Computed values

crystal  space group  case  functional  remark  result
triclinic Ca4PbTi3O12 (calcium lead titanium oxide)  P-1  partner: Ag(001)  r2SCAN+rVV10  -  Wad on Ag(001) (r²SCAN+rVV10) 1.47 J m-2; r2SCAN+rVV10 wetting ratio with Ag(001) 0.57
Zn2GaTaN4  I-42m  partner: Ag(001)  r2SCAN+rVV10  -  Wad on Ag(001) (r²SCAN+rVV10) 1.31 J m-2; r2SCAN+rVV10 wetting ratio with Ag(001) 0.51; Ag(001) interface energy σ_int from r2SCAN+rVV10 2.14 J m-2
triclinic CuLi7Te2O10  P-1  partner: Ag(001)  r2SCAN+rVV10  -  Wad on Ag(001) (r²SCAN+rVV10) 1.04 J m-2; r2SCAN+rVV10 wetting ratio with Ag(001) 0.41; Ag(001) interface energy σ_int from r2SCAN+rVV10 1.03 J m-2
orthorhombic Mg2Zn3Si2O10  C2221  partner: Ag(001), face: (0 1 0)  r2SCAN+rVV10  relaxed again to a b axis 6% shorter than its try's  Wad on Ag(001) (r²SCAN+rVV10) 1.09 J m-2
delafossite GaCuO2  R-3m  partner: Ag(001), face: (0 0 1)  r2SCAN+rVV10  -  Wad on Ag(001) (r²SCAN+rVV10) 2.45 J m-2; r2SCAN+rVV10 wetting ratio with Ag(001) 0.96; Ag(001) interface energy σ_int from r2SCAN+rVV10 1.27 J m-2
monoclinic Ge2Si2O7  C2/c  partner: Ag(001)  r2SCAN+rVV10  -  Wad on Ag(001) (r²SCAN+rVV10) 1.85 J m-2; r2SCAN+rVV10 wetting ratio with Ag(001) 0.72; Ag(001) interface energy σ_int from r2SCAN+rVV10 0.86 J m-2